First-principles data

r2SCAN predicts that Cs2NaVF6 (R-3m) has a formation energy of -3.21 eV per atom.

PBE predicts that tetragonal BiTiZr (I4/mmm) has a net magnetic moment of 0.00 μB per atom.

r²SCAN+U gives NaNiMoF6 (P42nm) (remark: the magnetic order is undecided) a largest atomic moment of 1.76 μB, a magnetisation of 0.10 T and a lead of parallel spins over the best other order of -6 meV per magnetic atom.

r²SCAN+U predicts that monoclinic AlCrO₃ (C2/m) has a formation energy of -2.86 eV per atom.

r²SCAN+U gives CsMn2GaO6 (Cmcm) (remark: the magnetic order is undecided) a net magnetic moment of 0.60 μB per atom.

PBE gives monoclinic O₅Pb₂W (C2/m) a volume of 18.8 Å³ per atom.

r²SCAN+U gives CaFe4Au3O12 (Im-3) a theoretical band gap of 0.00 eV.

r2SCAN predicts that rhombohedral N₂TiV (R3̄m) (without spin polarization) has a density of 5.83 g/cm³, a cohesive energy of 6.29 eV/atom and a states at Fermi level of 0.54 per eV per atom.

PBEsol+DMFT at 600 K predicts that Ca2CrO4Cl (Pbcm) (double counting: following, kelvin: 600) has a magnetic ions' share of the states at the poorer edge of that gap of 0.0 %.

PBE predicts that tetragonal AcBr₄Cs (P4/nbm) has a formation energy of -1.95 eV per atom.

HSE06 gives tetragonal Mn₄NaO₈ (P4₂/m) (element: Na) a mean binding energy of the Na of 3.18 eV, a mean voltage for removing all the Na of 3.18 V, a swelling with the Na, against the emptied crystal of 4.0 %, a theoretical band gap with all the Na removed of 3.06 eV, a largest strain on taking out all its Na of 2.0 % and a mean voltage of taking out all its Na of 3.18 V.

r2SCAN gives tetragonal AgF₆K₂Pd (I4/m) a net magnetic moment of 0.10 μB per atom.

r²SCANh predicts that monoclinic Al₂Li₂SiTe₆ (Cc) has a net magnetic moment of 0.00 μB per atom.

HSE06 gives Na2Li3B5O10 (P21/c) a theoretical band gap of 7.16 eV.

r2SCAN gives MgBeTe2 (I-42d) a net magnetic moment of 0.00 μB per atom.

r2SCAN predicts that rhombohedral O₃Rh (R3̄c) has a net magnetic moment of 0.00 μB per atom.